Relaxed structures from a DFT study of Na on Zn's site next to S on O's site in ZnO (P63mc)

They can include metastable forms and reference structures, such as a clean host or a free molecule. Learned potentials proposed many of the starting structures, and made any amorphous part.

A periodic cell (NaO69SZn69, charge +1), relaxed in r2SCAN:
140
Lattice="0 11.2083 -5.2113 8.0889 -8.4062 -5.2113 -8.0889 -8.4062 -5.2113" pbc="T T T"
O 0.027 -9.343 -13.67
O 0.025 -3.745 -13.677
O 1.574 -6.508 -13.262
Zn -1.588 -4.641 -12.995
Zn -3.253 -1.878 -13.035
Zn -0.004 -1.868 -13.023
Zn 3.247 -1.859 -13.023
Zn -0.001 -7.543 -12.892
Zn 1.66 -4.612 -12.9
O -0.04 -12.889 -11.082
O -1.624 -10.224 -11.064
O -3.225 -7.453 -11.066
O -3.236 -1.906 -11.056
O 1.552 0.903 -11.059
O 4.778 0.906 -11.078
O 1.624 -10.243 -11.02
O 3.273 -7.473 -11.005
O -1.604 -4.676 -11.041
O -0.026 -1.858 -11.049
O 3.251 -1.859 -11.042
S -5.545 0.932 -11.042
O -1.728 0.93 -11.036
O -0.038 -7.492 -10.941
O 1.624 -4.614 -10.937
Zn 1.627 -6.535 -10.473
Zn 3.122 1.862 -10.457
Zn -0.033 -14.692 -10.446
Zn -1.67 -12.06 -10.402
Zn 1.646 -12.115 -10.419
Zn -0.002 -9.36 -10.366
Zn -1.633 -6.526 -10.37
Zn -3.23 -3.773 -10.401
Zn -0.018 -3.714 -10.382
Zn 3.264 -3.716 -10.381
Zn 1.612 -0.964 -10.424
Zn 4.879 -0.959 -10.423
Zn -1.646 -0.95 -10.403
Zn -0.047 1.851 -10.446
Zn -4.866 -1.141 -10.341
Zn -3.079 2.055 -10.271
Zn 5.975 2.099 -10.298
Na -7.456 2.457 -9.918
O -3.243 -9.335 -8.464
O 1.618 -6.553 -8.461
O -4.843 -6.529 -8.468
O 6.478 -3.708 -8.476
O 4.876 -0.919 -8.455
O -0.032 1.851 -8.474
O 3.265 1.859 -8.491
O 6.525 1.871 -8.481
O 1.627 4.627 -8.482
O 4.876 4.652 -8.461
O 1.619 -12.158 -8.439
O -1.632 -12.146 -8.43
O -0.021 -9.363 -8.395
O 3.24 -9.353 -8.421
O -1.633 -6.539 -8.403
O 4.878 -6.548 -8.42
O -6.454 -3.75 -8.439
O -3.232 -3.738 -8.432
O -0.01 -3.733 -8.416
O 3.253 -3.73 -8.413
O -4.833 -0.979 -8.383
O -1.624 -0.94 -8.436
O 1.621 -0.935 -8.447
O -3.247 1.862 -8.386
O -4.842 4.679 -8.424
O -1.62 4.664 -8.443
Zn 4.866 -10.283 -7.854
Zn 1.619 -4.685 -7.859
Zn 1.617 0.953 -7.876
Zn -1.65 -10.281 -7.809
Zn 1.615 -10.29 -7.829
Zn -3.26 -7.47 -7.815
Zn 0.003 -7.472 -7.832
Zn 3.236 -7.467 -7.844
Zn -4.843 -4.685 -7.788
Zn -1.621 -4.67 -7.795
Zn 4.884 -4.666 -7.844
Zn -6.463 -1.899 -7.774
Zn -3.211 -1.89 -7.753
Zn -0.002 -1.865 -7.818
Zn 3.252 -1.855 -7.837
Zn 6.486 -1.862 -7.823
Zn -4.897 0.914 -7.803
Zn -1.616 0.906 -7.773
Zn 4.862 0.93 -7.806
Zn 0.004 3.72 -7.84
Zn 3.248 3.723 -7.834
Zn -3.24 3.759 -7.773
Zn -1.582 6.538 -7.831
Zn 1.654 6.487 -7.834
O 0.848 9.108 -5.999
O 3.252 -7.483 -5.852
O -6.56 -7.178 -5.913
O 1.614 -4.699 -5.875
O 4.867 -4.648 -5.866
O 3.248 -1.858 -5.86
O 1.617 0.978 -5.911
O -0.018 3.71 -5.868
O 3.274 3.698 -5.867
O 1.653 6.344 -5.865
O -0.024 -7.491 -5.844
O -3.265 -7.431 -5.832
O 6.503 -7.44 -5.81
O -1.607 -4.659 -5.822
O -4.831 -4.632 -5.82
O -3.208 -1.863 -5.779
O -0.005 -1.875 -5.841
O -1.616 0.909 -5.809
O -3.216 3.754 -5.809
O -1.551 6.598 -5.845
Zn 3.218 -3.744 -5.29
Zn 1.615 -0.89 -5.341
Zn 1.608 -6.558 -5.242
Zn -4.921 -6.524 -5.195
Zn -1.61 -6.508 -5.211
Zn 4.819 -6.473 -5.222
Zn -3.221 -3.737 -5.187
Zn 0.026 -3.745 -5.232
Zn -4.837 -0.921 -5.195
Zn -1.594 -0.941 -5.157
Zn 4.853 -0.905 -5.238
Zn 3.234 1.848 -5.216
Zn -3.22 1.877 -5.193
Zn -0.002 1.856 -5.219
Zn 1.631 4.522 -5.195
Zn -1.588 4.697 -5.233
Zn 0.129 7.35 -5.198
O 1.623 -0.843 -3.388
O 3.239 -3.771 -3.315
O -0.017 1.898 -3.256
O 0.044 -3.754 -3.244
O -3.21 -3.746 -3.209
O -1.55 -0.962 -3.143
Zn 3.206 -1.868 -2.82
Zn 0.124 -1.876 -2.723
Zn -1.585 0.94 -2.603
Zn 1.614 0.963 -2.593
Zn -0.003 3.756 -2.626

A periodic cell (NaO69SZn69, charge -1), relaxed in r2SCAN:
140
Lattice="0 11.2083 -5.2113 8.0889 -8.4062 -5.2113 -8.0889 -8.4062 -5.2113" pbc="T T T"
S -0.001 -9.329 -13.744
O 0 -3.717 -13.65
Zn 0 -7.254 -12.956
Zn -1.647 -4.589 -13.01
Zn 1.646 -4.589 -13.01
Zn 0 -1.858 -13.013
Zn -3.256 -1.834 -12.994
Zn 3.256 -1.834 -12.994
O -3.225 -7.493 -11.05
O 3.225 -7.493 -11.05
O -1.613 0.947 -11.064
O 1.612 0.947 -11.064
O 0 -13.076 -11.046
O -1.663 -10.313 -10.991
O 1.662 -10.312 -10.993
O 0 -7.419 -10.98
O -1.62 -4.652 -11.033
O 1.619 -4.652 -11.034
O -3.188 -1.857 -11.03
O 0 -1.867 -11.042
O 3.187 -1.858 -11.03
O -4.864 0.936 -11.031
O 4.863 0.936 -11.031
Zn -0.001 -9.347 -10.519
Zn 0 -14.954 -10.425
Zn -1.625 -12.182 -10.399
Zn 1.625 -12.181 -10.399
Zn -1.646 -6.517 -10.406
Zn 1.645 -6.517 -10.406
Zn -3.255 -3.722 -10.426
Zn 0 -3.728 -10.412
Zn 3.254 -3.723 -10.425
Zn -4.857 -0.948 -10.414
Zn -1.599 -0.912 -10.419
Zn 1.598 -0.913 -10.419
Zn 4.856 -0.948 -10.414
Zn -6.484 1.898 -10.404
Zn -3.241 1.857 -10.419
Zn 0 1.879 -10.43
Zn 3.24 1.857 -10.419
Zn 6.483 1.898 -10.404
O 0 -9.353 -8.503
O -4.84 -6.579 -8.451
O 4.839 -6.579 -8.451
O 0 1.877 -8.457
O -1.612 4.622 -8.5
O 1.611 4.622 -8.5
O -1.619 -12.151 -8.427
O 1.619 -12.151 -8.427
O -3.239 -9.353 -8.427
O 3.239 -9.353 -8.427
O -1.628 -6.537 -8.429
O 1.627 -6.537 -8.429
O -6.422 -3.821 -8.436
O 6.422 -3.821 -8.435
O -3.218 -3.747 -8.44
O 0 -3.736 -8.433
O 3.217 -3.747 -8.44
O -4.771 -0.937 -8.437
O -1.583 -0.918 -8.443
O 1.582 -0.918 -8.442
O 4.77 -0.938 -8.436
O -3.239 1.863 -8.445
O 3.239 1.863 -8.445
O -6.427 1.966 -8.423
O 6.427 1.966 -8.422
O -4.814 4.711 -8.425
O 4.813 4.711 -8.426
Zn 0 -7.496 -7.873
Zn -1.684 6.492 -7.898
Zn 1.684 6.492 -7.899
Zn -4.87 -10.269 -7.793
Zn -1.606 -10.274 -7.838
Zn 1.605 -10.274 -7.838
Zn 4.869 -10.269 -7.793
Zn -3.232 -7.495 -7.808
Zn 3.231 -7.495 -7.808
Zn -4.81 -4.729 -7.817
Zn -1.607 -4.676 -7.804
Zn 1.606 -4.676 -7.804
Zn 4.809 -4.729 -7.817
Zn -6.299 -1.977 -7.755
Zn 6.298 -1.977 -7.753
Zn -3.177 -1.876 -7.831
Zn -0.001 -1.876 -7.799
Zn 3.176 -1.876 -7.831
Zn -4.869 0.927 -7.823
Zn 4.868 0.927 -7.823
Zn -1.615 0.951 -7.825
Zn 1.614 0.951 -7.825
Zn -3.223 3.728 -7.801
Zn 0 3.741 -7.802
Zn 3.222 3.728 -7.801
O -1.871 6.383 -5.989
O 1.872 6.382 -5.99
O -0.001 9.643 -5.979
O 0 -7.484 -5.894
O -3.224 -1.861 -5.859
O 3.223 -1.861 -5.859
O -1.607 0.941 -5.852
O 1.606 0.941 -5.852
O -3.235 -7.483 -5.839
O 3.234 -7.483 -5.839
O -6.438 -7.415 -5.824
O 6.438 -7.415 -5.824
O -4.836 -4.672 -5.844
O -1.607 -4.67 -5.825
O 1.606 -4.67 -5.825
O 4.836 -4.672 -5.844
O -0.001 -1.882 -5.823
O -3.265 3.682 -5.833
O 0 3.735 -5.828
O 3.265 3.682 -5.834
Na 0.001 7.474 -5.83
Zn -1.607 -6.56 -5.251
Zn 1.606 -6.56 -5.251
Zn -4.824 -6.526 -5.186
Zn 4.823 -6.526 -5.186
Zn -3.236 -3.72 -5.238
Zn 0 -3.739 -5.162
Zn 3.235 -3.721 -5.238
Zn -4.831 -0.941 -5.187
Zn -1.62 -0.921 -5.236
Zn 1.618 -0.921 -5.236
Zn 4.83 -0.941 -5.187
Zn -3.24 1.835 -5.212
Zn 3.24 1.835 -5.213
Zn -0.001 1.876 -5.195
Zn -1.64 4.663 -5.205
Zn 1.639 4.662 -5.205
O -3.259 -3.699 -3.278
O 3.259 -3.699 -3.278
O -1.651 -0.907 -3.276
O 1.651 -0.907 -3.277
O 0 -3.734 -3.173
O 0 1.858 -3.221
Zn 0 -1.786 -2.677
Zn -1.619 0.934 -2.579
Zn 1.618 0.934 -2.579
Zn 0 3.742 -2.606
